First-principles data

Compound & Case & Functional & Remark & Energy of molecular adsorption, with negative values meaning bound [eV] \\
\hline
clean (0001) facet of Ru & dicarbonyl(cyclopentadienyl)cobalt adsorbed on a full inhibitor layer of acetic acid (bound by AcOH → C2H3O2* + ½ H2; 7.6 per nm²), less one molecule per cell,, simulation cell cross-section 1.57 nm² & optB88-vdW//r²SCAN+rVV10 & not checked against measurements & -0.62 \\
clean (111) facet of Cu & dicobalt hexacarbonyl tert-butylacetylene adsorbed on a full inhibitor layer of aniline (bound by aniline → C6H6N* + ½ H2; 5.4 per nm²), less one molecule per cell,, simulation cell cross-section 1.48 nm² & r²SCAN+rVV10 & not checked against measurements & -0.79 \\
bare W(110) & bis(ethylbenzene)molybdenum adsorbed on a full inhibitor layer of butanethiol (bound by BuSH → C4H9S* + ½ H2; 6.1 per nm²), 1.48 nm² cell & optB88-vdW//r²SCAN+rVV10 & not checked against measurements; a structure isn't fully relaxed & -0.77 \\
bare amorphous Al2O3 & HfCl4 adsorbed on a full inhibitor layer of aniline (bound by aniline → C6H6N* + H*; 2.7 per nm²), less one molecule per cell,, 1.11 nm² cell & ωB97M-V//r²SCAN+rVV10 & not checked against measurements; one patch of a glass that a learned potential made & -2.04 \\
chlorine-functionalized SiO$_2$(101) in the α-cristobalite phase with 4.9 Cl per nm² & MoCl5 adsorbed, simulation cell cross-section 1.63 nm² & optB88-vdW//r²SCAN+rVV10 & not checked against measurements & -0.53 \\
TiN(111), with a full layer of O in the places of the next N, and H on one O in three, carrying the product of O-H* + CoCp(CO)2 → O-Co(CO)2* + CpH & H2 adsorbed, simulation cell cross-section 0.93 nm² & r²SCAN+rVV10 & not checked against measurements; includes a rearrangement of the surface; the precursor's own reaction is doubtful & -0.18 \\
amorphous HfO$_2$ with 6.7×10¹⁴ OH/cm² & HfCl4 adsorbed on a full inhibitor layer of CF3C2H4SH (bound by CF3C2H4SH + OH* → C3H4SF3* + H2O; 3.3 per nm²), less one molecule per cell,, simulation cell cross-section 1.19 nm² & ωB97M-V//r²SCAN+rVV10 & not checked against measurements; one patch of a glass that a learned potential made & -1.65 \\
amorphous WO3 with 4.1 OH per nm² (a model of tungsten's native oxide), carrying the product of O-H* + Ru(acac)2(CO)2 → O-Ru(acac)(CO)2* + Hacac & H2 adsorbed, simulation cell cross-section 1.46 nm² & optB88-vdW//r²SCAN+rVV10 & not checked against measurements; one patch of a glass that a learned potential made; the precursor's own reaction is doubtful & -0.11 \\
clean NiAl(110) surface & MoO2Cl2 adsorbed on a full inhibitor layer of aniline (bound by aniline → C6H6N* + ½ H2; 4.3 per nm²), less one molecule per cell,, simulation cell cross-section 0.92 nm² & r²SCAN+rVV10 & not checked against measurements & -2.36 \\
amorphous InGaZnO$_4$ with 6.9×10¹⁴ OH/cm² & bis(ethylcyclopentadienyl)ruthenium adsorbed on a full inhibitor layer of aniline (bound by aniline + OH* → C6H6N* + H2O; 4.3 per nm²), simulation cell cross-section 1.16 nm² & r²SCAN+rVV10 & not checked against measurements; one patch of a glass that a learned potential made; the slab has a lower form & -0.77 \\
bare cubic TaN(100), distorted & HfCl4 adsorbed on a full inhibitor layer of (dimethylamino)trimethylsilane (bound by SiMe3(NMe2) → SiC5H14N* + ½ H2; 1.9 per nm²), less one molecule per cell,, 1.54 nm² cell & r²SCAN+rVV10 & not checked against measurements; its electronic state is in doubt; the ideal slab's distortion is peculiar to this cell & -3.27 \\
a-MoO$_3$ with 4.1 OH/nm² (Mo native oxide model) & H2O adsorbed on a full inhibitor layer of pyridine (bound by pyridine → C5H4N* + H*; 2.0 per nm²), simulation cell cross-section 1.46 nm² & rev-vdW-DF2//r²SCAN+rVV10 & r2SCAN+rVV10 missed its lab check on layers' densities and losses; a structure isn't fully relaxed; its electronic state is in doubt; one patch of a glass that a learned potential made & -0.48 \\
Mo(110), with half a layer of O in threefold hollows (2×1) & tricarbonyl(trimethylenemethane)ruthenium adsorbed on a full inhibitor layer of aniline (bound by aniline → C6H6N* + ½ H2; 3.9 per nm²), 1.82 nm² cell & rev-vdW-DF2//r²SCAN+rVV10 & not checked against measurements & -0.37 \\
NH$_2$/NH-terminated amorphous Si$_3$N$_4$ (4.3 NH$_2$/nm², 4.3 NH/nm²) & tricarbonyl(trimethylenemethane)ruthenium adsorbed on a full inhibitor layer of 1,2-ethanedithiol (bound by ethanedithiol + NH2* → C2H5S2* + NH3; 3.4 per nm²), simulation cell cross-section 1.16 nm² & rev-vdW-DF2//r²SCAN+rVV10 & not checked against measurements; one patch of a glass that a learned potential made; the reference layer relaxed to a lower form; the slab has a lower form & -0.46 \\
silicon (100)-(2×1) surface in which every dimer carries one NH$_2$ group and one hydrogen atom (NH$_2$ always on the same side of the row) & Mo(CO)6 adsorbed, simulation cell cross-section 1.18 nm² & r²SCAN+rVV10 & not checked against measurements & -0.49 \\
clean (0001) facet of Co & (1-ethyl-1,4-cyclohexadiene)(ethylbenzene)ruthenium adsorbed, simulation cell cross-section 1.47 nm² & r²SCAN+rVV10 & the adsorbed molecule has a nearly broken bond & -2.25 \\